IrAlLaO6 (space group No. 163), temp. 300 K; r2SCAN; cubic force at classical thermal amplitudes (% of harmonic): 14; percentage contribution of four-phonon processes to the scattering of heat-carrying phonons: 5; percentage contribution of tunneling to thermal conductivity: 6
Sr3YIrO6 (space group R-3c), at 300 K; r2SCAN; cubic force at classical thermal amplitudes (% of harmonic): 15; percentage contribution of four-phonon processes to the scattering of heat-carrying phonons: 5; percentage contribution of tunneling to thermal conductivity: 8
Au7P10I (space group No. 162), temp. 300 K; r2SCAN; cubic force at classical thermal amplitudes (% of harmonic): 17; percentage contribution of four-phonon processes to the scattering of heat-carrying phonons: 27; percentage contribution of tunneling to thermal conductivity: 4
AlMg2AgS4 (space group No. 121), temp. 300 K; r2SCAN; cubic force at classical thermal amplitudes (% of harmonic): 21; percentage contribution of four-phonon processes to the scattering of heat-carrying phonons: 25; percentage contribution of tunneling to thermal conductivity: 5
Sr3Pt2O6 (space group C2/c), at 300 K; r2SCAN; cubic force at classical thermal amplitudes (% of harmonic): 15; percentage contribution of four-phonon processes to the scattering of heat-carrying phonons: 5; percentage contribution of tunneling to thermal conductivity: 7
CrB-type ScSi (space group Cmcm), at 600 K; r2SCAN; cubic force at classical thermal amplitudes (% of harmonic): 21; percentage contribution of four-phonon processes to the scattering of heat-carrying phonons: 10; percentage contribution of tunneling to thermal conductivity: 1
CdCl2-type NiCl2 (space group R-3m), at 600 K; r2SCAN+U+rVV10; cubic force at classical thermal amplitudes (% of harmonic): 26; percentage contribution of four-phonon processes to the scattering of heat-carrying phonons: 13; percentage contribution of tunneling to thermal conductivity: 3
RhGaCuO4 (space group No. 91), temp. 300 K; r2SCAN; cubic force at classical thermal amplitudes (% of harmonic): 15; percentage contribution of four-phonon processes to the scattering of heat-carrying phonons: 10; percentage contribution of tunneling to thermal conductivity: 12